thortveitite-type Sc2Ge2O7 in C2/m, neutral oxygen monovacancy; r2SCAN with the RPA's correction; RPA-corrected oxygen vacancy formation energy 3.12 eV
Sn7WO16 in C2; r2SCANh (remark: the magnetic order is undecided); magnetization M 0.0 μ_B/atom